Calculated properties

With GGA-PBEsol, we obtain for PtPd2TcO6 [Cmmm] a Debye temperature from elastic constants of 300.4 K.
With HISS, we obtain for ZnMgSr2 [P4/mmm] a Debye temperature from elastic constants of 208.8 K.
With GGA-PBEsol, we obtain for Y2MgGeN4 [I-42m] a Debye temperature from elastic constants of 351.4 K.
With GGA-PBEsol, we obtain for RbYTe2 [R-3m] a Debye temperature from elastic constants of 189.9 K.
With HSE, we obtain for In3Ti [I4/mmm] a Debye temperature from elastic constants of 292.7 K.
With GGA-PBEsol, we obtain for CsRbCdZrO4 [I-4] a Debye temperature from elastic constants of 175.6 K.
Calculations on AlAg2BSe4 [I-4] with GGA-PBEsol yield a Debye temperature from elastic constants of 217.4 K.
Calculations on Sr2Ca2Pb2P2BiSb [Cm] with GGA-PBEsol yield a Debye temperature from elastic constants of 129.3 K.
With CAM-B3LYP, we obtain for MgHg2Te3 [Cmc21] a Debye temperature from elastic constants of 165.1 K.
With GGA-PBEsol, we obtain for Cd3Zn2S4Te [Imm2] a Debye temperature from elastic constants of 238.1 K and a reciprocal of the direction-averaged inverse hole effective mass of 0.507 m0.
With HSE, we obtain for In2BaSb [P4mm] a Debye temperature from elastic constants of 169.2 K.
With GGA-PBEsol, we obtain for TaNiAl [Imma] a Debye temperature from elastic constants of 476.1 K.